Calculated properties

| Crystal | Symmetry | Case | Theory | Remark | Result |
|---|---|---|---|---|---|
| Ta2PtAl3(10-10) slab | P63/mmc, No. 194 | 13.4 Å thin film | r2SCAN | - | work function Φ 4.1 eV |
| Fe4Co3 | I4/mmm | (100) surface, 5.6 Å film | r2SCAN | - | surface energy σ 2.9 J m⁻² |
| Ti2Ru3Ir3Al4 | Imm2, No. 44 | Ir-site Co (Co_Ir) (next to 6 Al, 4 Ir, 2 Ru and 2 Ti), on 1 of 6 sublattice sites | LDA | doubtful: it includes the strain energy of another functional's geometry | ΔE_sub 0.9 eV |
| Hf2PtS5Se | P3m1 | - | HSE06+D3(BJ) | - | calculated largest energy gap near the Fermi level 1.230 eV; calculated energy separation between the highest filled and lowest empty states 1.230 eV |
| Tl2ZnSnSe4 | I-42m, No. 121 | Zn-site Cd (Cd_Zn), on 1 of 4 sublattice sites | r2SCAN50 | - | calculated largest energy gap near the Fermi level 3.121 eV; calculated energy separation between the highest filled and lowest empty states 3.121 eV |
| Ga4Al3P7 | Imm2, No. 44 | Ga-site Ge (Ge_Ga) (site 1 of 2), on 1 of 8 sublattice sites | LDA | doubtful: it includes the strain energy of another functional's geometry | ΔE_sub 1.5 eV |
| TaPd(110) slab | P4/mmm, No. 123 | 9.8 Å thin film | HISS | doubtful: it includes the strain energy of another functional's geometry | surface energy σ 2.6 J m⁻² |
| Mg3RhCu2In3 | - | (10-10) film, approximately 13 Å thick, indexed in the ordered unit cell, with Ga on the outermost In sites | vdW-DF3-opt2 | doubtful | average DOS within approximately ±0.2 eV of the Fermi level 0.365 states/eV per atom |
| B11 TiAu | - | Au-site Hf (Hf_Au), on 1 of 16 sublattice sites | MACE-MPA-0 (machine-learned potential) | - | ΔE_sub 1.2 eV |
| LaPdSb2(100) slab | P4/nmm, No. 129 | 6.7 Å thin film | HSEsol | - | work function Φ 4.0 eV |
| La4Zr3O12 | R-3, No. 148 | O-site Cl (Cl_O) (4-fold site), on 1 of 24 sublattice sites | SevenNet-0 (machine-learned potential) | - | ΔE_sub 2.4 eV |
| Sr2GeO4 | P21/c, No. 14 | Ge-site Fe (Fe_Ge), on 1 of 4 sublattice sites | PBEsol | - | net μ_spin per cell 3.999 Bohr magnetons; largest local magnetic moment (spin contribution) 2.888 Bohr magnetons |
| Sr2CaPbSe4 | P2/m, No. 10 | - | r2SCAN | - | avg. distance from Sr to its 6 NNs 3.119 Å |
| TiNiAg(110) slab | I4mm, No. 107 | 13.4 Å thin film | r2SCAN | - | average DOS within approximately ±0.2 eV of the Fermi level 0.548 states/eV per atom |
| Ir7Rh2 | P-31m, No. 162 | - | r2SCAN | - | average DOS within approximately ±0.2 eV of the Fermi level 0.984 states/eV per atom |
| BaMoF6 | - | (11-20) film, ca. 11 Å thick, in the ordered crystal's own setting | r2SCAN | - | net spin moment 0.2 μ_B/atom |